Computed values

amorphous SiO$_{2}$ slab bearing 4.1 OH per square nanometer of surface, band of the bend of OH bonded to Si (mixed with the motion of the slab's own bonds; the 3rd highest in wavenumber of 3 such; one mode per cell) at the reacting site before the step O-H* + O-Hf(OH)3* → (O)2Hf(OH)2* + H2O (earlier: HfCl4 binds at O-H and loses Cl as HCl, then H2O replaces the grafted group's Cl with OH, releasing HCl (three times)), 1.5 nm² cell by DFT (PBEsol) (remark: not checked against measurements; one small patch, and a learned potential made the glass) -> IR intensity per cell with the field normal to the surface 52 km/mol
otherwise H-terminated Si(001)-2×1, band of the antisymmetric Ge-H stretch of GeH3 bonded to Ge (2 modes per cell) at the reacting site after the step Ge2H6(g) → Ge2H5* + H* (at the two atoms of one dimer (bare Ge and bare Ge)), 2.4 nm² cell by DFT (PBEsol) (remark: not checked against measurements; the product may have lower forms; rough, from few k-points) -> IR band intensity per simulation cell (sum over both field directions parallel to the surface) 220 km/mol